DFT results

| Formula | System | Theory | Normal kinetic energy of the departing fragment at 148.15 fs [eV] | Normal kinetic energy of the departing fragment at 193.15 fs [eV] |
|---|---|---|---|---|
| rearranged form of bare β-Ga2O3(010), then modified (O replaced by 2 Cl: 0.7 per nm²) | recoil ejection of GaCl from the surface, kick along the outward normal to the group GaCl as a whole with ligands that it shared with its neighbours, which has 3 Ga-O and 1 Cl-Ga bonds to the surface and whose Ga lies 0.93 Å below the highest atom, 1.37 nm² cell at 0 K, one trajectory after a recoil of 10.31 eV, the departing fragment being the kicked atoms with any ligands that hung on them, less any that have broken away | r2SCAN molecular dynamics | 0.97 | 0.52 |